Simulation summary

DFT (r2SCAN) gives tetragonal Pd<sub>2</sub>PtSn in P4/mmm (-4.5% (001) biaxial strain) a D(E) averaged from about 0.2 eV below to about 0.2 eV above E<sub>F</sub> of 0.191 states/eV per atom, a Fermi-surface average of v<sub>F</sub> of 3.601 10⁵ m/s, a ΔE vs. the undeformed cell of 61.15 meV/atom and a mean in-plane stress σ<sub>∥</sub> (positive = tensile) of -14.83 GPa.